According to r²SCAN+rVV10, the (0001) surface of Ba5Bi3 in P63/mcm has a surface energy of 0.46 J/m2.
At the HSE06 level, Ge3SiO8 in P21/c shows a calculated least direct gap of 4.44 eV and a calculated band gap with spin-orbit coupling of 4.44 eV.